Calculated properties

fluorite-type CoSi2 (Fm-3m), +1.5% uniaxial strain along [001] / r2SCAN meta-GGA / mean density of states in a window of roughly ±0.2 eV centred on E_F 0.324 states/eV per atom / average band velocity magnitude at E_F 7.806 10⁵ m/s / direction-averaged Drude plasma frequency 6.509 eV / ab-plane unscreened plasma frequency 6.458 eV / c-axis Drude plasma frequency 6.610 eV / product of resistivity and electron mean free path, averaged over directions 9.416 10⁻¹⁶ Ω m² [measured: unstrained CoSi2 (Fm-3m): plasma energy 5.8 eV (optical)]
Cu3Pt2 (P-3m1, #164) / SevenNet-0 (machine-learned potential) (remark: without LO-TO splitting) / highest-frequency Γ mode without LO–TO splitting 229 1/cm
galena (lead monosulfide) (Fm-3m, #225) / DFT (PBEsol) / compression modulus 60 GPa [measured: bulk modulus 52.8 GPa]
AlNi (R-3m, #166), on the lattice of AlCu / DFT (PBE) / net spin moment 0.0 μB per atom
Al3Rh (Pm-3m, #221) / DFT (PBEsol) / compression modulus 147 GPa
half-Heusler CoNbSb / DFT (PBEsol) / calculated density 8.853 g/cc / mean nearest-neighbour distance 2.554 Å / cell length a 5.899 Å / average distance from the Nb site to its 4 nearest neighbors 2.554 Å [measured: density 8.866 g/cm³ (half-Heusler, polycrystal, from lattice constant, hot pressed at 1100 C, X-ray density), a = 5.897 Å (half-Heusler, JCPDS reference card, X-ray diffraction)]
B3 beryllium telluride, -1% uniaxial strain along [111] / TASK / hole effective mass m_h* harmonically averaged over directions 0.284 m_e
hexagonal La2O3 (P-3m1), -3.6% uniaxial strain along [0001] / PET-MAD-S 1.6 (machine-learned potential) / strain-induced change in total energy 5.281 meV atom⁻¹ / applied uniaxial stress (σ > 0 for tension) -3.007 GPa